First-principles data

We ran r2SCAN on Sr3LaNb3O12 (space group R3) and found that its ⟨V_Bader⟩(Sr) is 16.1 Å^3, its ⟨V_Bader⟩(La) is 17.6 Å^3, its ⟨V_Bader⟩(Nb) is 9.1 Å^3 and its ⟨V_Bader⟩(O) is 13.4 Å^3.
We ran r²SCAN+U on Cs4CuGe2O7 (space group P-1) and found that its ⟨V_Bader⟩(Cs) is 36.2 Å^3, its ⟨V_Bader⟩(Cu) is 14.6 Å^3, its ⟨V_Bader⟩(Ge) is 8.3 Å^3 and its ⟨V_Bader⟩(O) is 17.8 Å^3.
We ran r²SCAN+rVV10 on BaCaAsH (space group P6_3mc, #186) and found that its ⟨V_Bader⟩(Ba) is 30.3 Å^3, its ⟨V_Bader⟩(Ca) is 15.9 Å^3, its ⟨V_Bader⟩(As) is 49.3 Å^3 and its ⟨V_Bader⟩(H) is 16.1 Å^3.
When MgMn6P4 (space group P-6m2, #187) is calculated with r2SCAN, the ⟨V_Bader⟩(Mg) is 5.5 Å^3, the ⟨V_Bader⟩(Mn) is 10.8 Å^3 and the ⟨V_Bader⟩(P) is 17.8 Å^3.
When Ba2Pt6ZnGe (space group C2/m) is calculated with r2SCAN, the ⟨V_Bader⟩(Ba) is 25.3 Å^3, the ⟨V_Bader⟩(Pt) is 23.2 Å^3, the ⟨V_Bader⟩(Zn) is 13.9 Å^3 and the ⟨V_Bader⟩(Ge) is 14.8 Å^3.
We ran r2SCAN on AgCu2TeSe (space group P2_1/m, #11) and found that its ⟨V_Bader⟩(Ag) is 18.8 Å^3, its ⟨V_Bader⟩(Cu) is 12.7 Å^3, its ⟨V_Bader⟩(Te) is 31.2 Å^3 and its ⟨V_Bader⟩(Se) is 29.2 Å^3.
When Sr2Ga3Si (space group Fmmm) is calculated with r2SCAN, the ⟨V_Bader⟩(Sr) is 20.4 Å^3, the ⟨V_Bader⟩(Ga) is 26.3 Å^3 and the ⟨V_Bader⟩(Si) is 29.0 Å^3.
When Rb2LiNpCl6 (space group C2/m, #12) is calculated with r²SCAN+U, the ⟨V_Bader⟩(Rb) is 29.8 Å^3, the ⟨V_Bader⟩(Li) is 3.8 Å^3, the ⟨V_Bader⟩(Np) is 20.6 Å^3 and the ⟨V_Bader⟩(Cl) is 34.5 Å^3.
When Sc6Sn2P (space group P-62m) is calculated with r2SCAN, the ⟨V_Bader⟩(Sc) is 14.3 Å^3, the ⟨V_Bader⟩(Sn) is 39.8 Å^3 and the ⟨V_Bader⟩(P) is 31.2 Å^3.
We ran r2SCAN on Mn2CoB2 (space group P4/mbm, #127) and found that its ⟨V_Bader⟩(Mn) is 8.9 Å^3, its ⟨V_Bader⟩(Co) is 10.5 Å^3 and its ⟨V_Bader⟩(B) is 8.6 Å^3.
We ran r2SCAN on YMn4Se8 (space group R-3m, #166) and found that its ⟨V_Bader⟩(Y) is 15.3 Å^3, its ⟨V_Bader⟩(Mn) is 11.0 Å^3 and its ⟨V_Bader⟩(Se) is 32.1 Å^3.
We ran r2SCAN on Sr2Zn3InAl4 (space group P-4m2, #115) and found that its ⟨V_Bader⟩(Sr) is 19.4 Å^3, its ⟨V_Bader⟩(Zn) is 24.9 Å^3, its ⟨V_Bader⟩(In) is 29.1 Å^3 and its ⟨V_Bader⟩(Al) is 18.2 Å^3.